Crystal; Case; Functional; Remark; Huang–Rhys factor S for relaxation in charge state +1 from the geometry of charge state 0; Effective phonon energy at charge +1, +1/0 configuration coordinate [meV]; Effective phonon energy at charge 0, +1/0 configuration coordinate [meV]
Si (silicon); Si-Au pair (Si_i–Au_Si), total spin moment of 0 μB in the +1 charge state and 1 μB in the 0 charge state; DFT (r2SCAN); "it has rearranged away from the named sites; one charge is never the lowest (negative U); one vibration describes it poorly; such values missed their lab check"; 28; 6; 8